Computed values

ScNbGe (No. 129), (001) facet | RPBE | adsorption energy of O by RPBE: -1.65 eV
Hf₂ZrO (No. 194) | r²SCAN | volume: 17.6 Å³/atom